DFT results

Calculations on the product complex of the gas-phase reaction Hf(CH3)2Cp2 + HOSiH2OSiH2OH → Hf(OSiH2OSiH2OH)(CH3)2Cp + CpH (singlet; path: direct proton transfer from the second OH; second reactant: a molecular model of a pair of neighbouring silanols; surface modeled: silica) with ωB97X-D3(BJ) yield an entropy at 298 K and 1 bar relative to the separated reactants of -189.1 J/(mol K), a Hf-O distance (additional bond between the two reactants) of 2.49 Å, a Hf-O Mayer bond order (additional bond between the two reactants) of 0.25 and a total Hirshfeld charge on the first reactant's atoms of 0.21 e. With ωB97X-D3(BJ), we obtain for the reactant complex of the gas-phase abstraction Cu(acac)2 + Cl → Cu(CH3C(O)CHC(CH2)O)(acac) + HCl (triplet; acac: acetylacetonate) an entropy at 298 K and 1 bar relative to the separated reactants of -113.6 J/(mol K), a Cu-Cl distance (additional bond between the two reactants) of 2.73 Å, a Cu-Cl Mayer bond order (additional bond between the two reactants) of 0.20, a C-Cl distance (additional bond between the two reactants) of 2.46 Å, a C-Cl Mayer bond order (additional bond between the two reactants) of 0.44 and a total Hirshfeld charge on the first reactant's atoms of 0.30 e. Calculations on the reactant complex of the gas-phase abstraction Cu(iPr-amd) + Cl → Cu(CH3CH(CH3)NC(CH2)NCH(CH3)CH3) + HCl (doublet; iPr-amd: N,N'-diisopropylacetamidinate) with ωB97X-D3(BJ) yield an entropy at 298 K and 1 bar relative to the separated reactants of -112.1 J/(mol K), a Cu-Cl distance (additional bond between the two reactants) of 2.12 Å, a Cu-Cl Mayer bond order (additional bond between the two reactants) of 0.98, a total Hirshfeld charge on the first reactant's atoms of 0.43 e and a net spin population on the first reactant's atoms of 0.93. Calculations on the reactant complex for gas-phase oxidative addition of CH$_{3}$OH to RuH$_{2}$(PF$_{3}$)$_{3}$ to give RuH$_{3}$(CH$_{3}$O)(PF$_{3}$)$_{3}$ (singlet) with ωB97X-D3(BJ) yield an entropy at 298 K and 1 bar relative to the separated reactants of -168.3 J/(mol K) and a total Hirshfeld charge on the first reactant's atoms of -0.20 e. With ωB97X-D3(BJ), we obtain for an intermediate of the gas-phase ligand exchange Ti(N(CH3)2)2Cl2 + BH3 → TiH(N(CH3)2)2Cl + BH2Cl (singlet, with both the old and the new bonds) an entropy at 298 K and 1 bar relative to the separated reactants of -159.8 J/(mol K), a Ti-B distance (additional bond between the two reactants) of 2.32 Å, a Ti-B Mayer bond order (additional bond between the two reactants) of 0.33, a Ti-H distance (additional bond between the two reactants) of 2.16 Å, a Ti-H Mayer bond order (additional bond between the two reactants) of 0.15 and a total Hirshfeld charge on the first reactant's atoms of 0.15 e. Calculations on an intermediate of the gas-phase ligand exchange MoCp2Cl2 + SiH3N(CH3)2 → Mo(N(CH3)2)Cp2Cl + SiH3Cl (singlet, whose only reacting bonds are the old Si-N and the new Mo-N) with ωB97X-D3(BJ) yield an entropy at 298 K and 1 bar relative to the separated reactants of -227.5 J/(mol K) and a total Hirshfeld charge on the first reactant's atoms of -0.10 e. With ωB97X-D3(BJ), we obtain for the reactant complex of the gas-phase abstraction Al(CH3)3 + F → Al(CH2)(CH3)2 + HF (doublet) an entropy at 298 K and 1 bar relative to the separated reactants of -99.9 J/(mol K), a Al-F distance (additional bond between the two reactants) of 1.68 Å, a Al-F Mayer bond order (additional bond between the two reactants) of 1.03, a total Hirshfeld charge on the first reactant's atoms of 0.33 e and a net spin population on the first reactant's atoms of 0.98. Calculations on the association complex formed by Ir(CH$_{2}$CHCH$_{2}$)(CO)$_{3}$ and Zn(C$_{2}$H$_{5}$)$_{2}$ in the gas phase before they exchange ligands to yield Ir(C$_{2}$H$_{5}$)(CO)$_{3}$ and Zn(CH$_{2}$CHCH$_{2}$)(C$_{2}$H$_{5}$) (singlet) with ωB97X-D3(BJ) yield an entropy at 298 K and 1 bar relative to the separated reactants of -194.1 J/(mol K) and a total Hirshfeld charge on the first reactant's atoms of 0.18 e. Calculations on the reactant complex of the gas-phase insertion InF3 + SiHCl → In(SiHClF)F2 (singlet) with ωB97X-D3(BJ) yield an entropy at 298 K and 1 bar relative to the separated reactants of -151.3 J/(mol K), a In-Cl distance (additional bond between the two reactants) of 2.39 Å, a In-Cl Mayer bond order (additional bond between the two reactants) of 0.65 and a total Hirshfeld charge on the first reactant's atoms of -0.03 e. With ωB97X-D3(BJ), we obtain for the pre-reaction complex for the gas-phase abstraction reaction RhH(CO)$_{4}$ + CF$_{3}$ → Rh(CO)$_{4}$ + CHF$_{3}$ (doublet) an entropy at 298 K and 1 bar relative to the separated reactants of -130.5 J/(mol K), a total Hirshfeld charge on the first reactant's atoms of -0.03 e and a net spin population on the first reactant's atoms of 0.01. With ωB97X-D3(BJ), we obtain for the reactant complex of the gas-phase abstraction RuH2(PF3)4 + H → RuH(PF3)4 + H2 (doublet) an entropy at 298 K and 1 bar relative to the separated reactants of -55.4 J/(mol K), a total Hirshfeld charge on the first reactant's atoms of -0.01 e and a net spin population on the first reactant's atoms of 0.02. Calculations on an intermediate of the gas-phase ligand exchange Rh(EtCp)(chd) + AlCl3 → Rh(chd)Cl + Al(EtCp)Cl2 (singlet, with both the old and the new bonds; chd: 1,3-cyclohexadiene) with ωB97X-D3(BJ) yield an entropy at 298 K and 1 bar relative to the separated reactants of -184.7 J/(mol K), a Rh-Cl distance (additional bond between the two reactants) of 2.58 Å, a Rh-Cl Mayer bond order (additional bond between the two reactants) of 0.38 and a total Hirshfeld charge on the first reactant's atoms of 0.21 e. With ωB97X-D3(BJ), we obtain for the product complex of the gas-phase ligand exchange SiH2(CH2CH3)(N(CH3)2) + Zn(C2H5)2 → SiH(CH2CH3)2(N(CH3)2) + ZnH(C2H5) (singlet) an entropy at 298 K and 1 bar relative to the separated reactants of -203.6 J/(mol K), a N-Zn distance (additional bond between the two reactants) of 2.28 Å, a N-Zn Mayer bond order (additional bond between the two reactants) of 0.21 and a total Hirshfeld charge on the first reactant's atoms of 0.00 e. With ωB97X-D3(BJ), we obtain for the reactant complex of the gas-phase abstraction SiH(N(CH3)2)3 + OH → SiH(N(CH2)(CH3))(N(CH3)2)2 + H2O (doublet) an entropy at 298 K and 1 bar relative to the separated reactants of -131.7 J/(mol K), a N-O distance (additional bond between the two reactants) of 2.21 Å, a N-O Mayer bond order (additional bond between the two reactants) of 0.31, a total Hirshfeld charge on the first reactant's atoms of 0.16 e and a net spin population on the first reactant's atoms of 0.31. Calculations on the encounter complex in the gas-phase protolytic reaction of Ga(CH$_{3}$O)F$_{2}$ with CH$_{3}$OH yielding Ga(CH$_{3}$O)$_{2}$F and HF (singlet) with ωB97X-D3(BJ) yield an entropy at 298 K and 1 bar relative to the separated reactants of -154.4 J/(mol K) and a total Hirshfeld charge on the first reactant's atoms of -0.29 e. Calculations on an intermediate of the gas-phase ligand exchange Ta((CH3)3CN)(N(CH3)2)3 + SiH2Cl2 → Ta((CH3)3CN)(N(CH3)2)2Cl + SiH2ClN(CH3)2 (singlet, with both the old and the new bonds) with ωB97X-D3(BJ) yield an entropy at 298 K and 1 bar relative to the separated reactants of -194.4 J/(mol K) and a total Hirshfeld charge on the first reactant's atoms of 0.17 e.